First-principles data

r²SCAN run on gamma-sodium fluoroberyllate finished: gap slope with pressure = 110 meV/GPa, calculated gap slope with log volume = -4.62 eV, calculated least direct gap slope with log volume = -4.62 eV, hydrostatic bulk modulus = 42.1 GPa
r²SCAN+U run on iron scandium tin oxide Fe2ScSnO6 (P1, no. 1) finished: gap slope with pressure = -12.0 meV/GPa, calculated gap slope with log volume = 2.23 eV, calculated least direct gap slope with log volume = 1.83 eV, log moment slope with log volume = 0.13, hydrostatic bulk modulus = 185 GPa